DFT (r2SCAN) gives Al at the Ta position (AlTa) in Aurivillius-phase SrBi2Ta2O9 (Cmc21) a r_min(Al–O), charge state q = 0 of 1.82 Å, a displacement of Al from the lattice site in charge state 0 of 0.32 Å, a r_min(Al–O), charge state q = -2 of 1.89 Å and a displacement of Al from the lattice site in charge state -2 of 0.07 Å.